DFT results

Q: What does DFT (PBEsol) give for Al substituting for Mg in MgLa4Zn [P4/mmm] (1 in 4)?
A: The substitution energy is -0.49 eV.

Task: estimate the r²SCAN+rVV10 result for a Pb dopant on a Zn site in stannite-type Cu2ZnSnS4 (substituted fraction x = 1/4).
Answer: substitution energy 1.91 eV

Q: What does DFT (PBEsol) give for a Nb dopant on a Sc site in ScTe [P6_3/mmc] (substituted fraction x = 1/16)?
A: The substitution energy is 2.49 eV.

Q: What does DFT (PBEsol) give for an Au dopant on a Mo site in MoAl5 [R-3c] (substituted fraction x = 1/8)?
A: The substitution energy is 1.90 eV.

Task: estimate the HSE06 hybrid DFT result for a Cu dopant on a Pd site (13-fold site) in Pd3Ge [I4/mcm] (substituted fraction x = 1/24).
Answer: substitution energy 0.51 eV

Q: What does r2SCAN meta-GGA give for Cd substituting for Cr in CrRh3 [Pm-3m] (1 in 8) (remark: doubtful: it includes the strain energy of another functional's geometry)?
A: The substitution energy is 0.87 eV.

Task: estimate the DFT-LDA result for Pb substituting for Al in LaYAl2 [Fm-3m] (1 in 16) (remark: doubtful: it includes the strain energy of another functional's geometry).
Answer: substitution energy -0.20 eV

Task: estimate the PET-OMat-S (machine-learned potential) result for a Br dopant on a Se site (site 3 of 3) in Sc6BSe5 [C2/m] (substituted fraction x = 1/15).
Answer: substitution energy 1.00 eV

Q: What does PET-OMat-S (machine-learned potential) give for V substituting for Mn in AlB2-type MnB2 [P6/mmm] (1 in 8)?
A: The substitution energy is -1.15 eV.

Task: estimate the MACE-MPA-0 (machine-learned potential) result for a Ca dopant on a Pd site (4-fold site) in Pd2Si [P31m] (substituted fraction x = 1/18).
Answer: substitution energy 1.46 eV

Task: estimate the PET-OMat-S (machine-learned potential) result for a Ta dopant on a Zr site in HfZrIr4Zn2 [P4/mmm] (substituted fraction x = 1/4).
Answer: substitution energy 0.62 eV

Task: estimate the r²SCAN+D3(BJ) result for a P dopant on a C site in Y2CS [R-3m] (substituted fraction x = 1/7).
Answer: substitution energy -2.29 eV

Task: estimate the MS-B86bl result for Ge substituting for O (5-fold site) in YAlO3 [Pnma] (1 in 24) (remark: doubtful: it includes the strain energy of another functional's geometry).
Answer: substitution energy 12.04 eV

Q: What does r²SCAN+SOC give for a Nb dopant on an Al site in AlB2 [P-3m1] (substituted fraction x = 1/18)?
A: The substitution energy is -1.84 eV.

Q: What does HSE06 hybrid DFT give for a Cr dopant on a Mo site (site 1 of 2) in δ-MoN [P6_3mc] (substituted fraction x = 1/16)?
A: The substitution energy is 0.94 eV.

Task: estimate the r2SCAN meta-GGA result for an I dopant on a Te site in Cu2CdSnSe2Te2 [Fmm2] (substituted fraction x = 1/8).
Answer: substitution energy 0.34 eV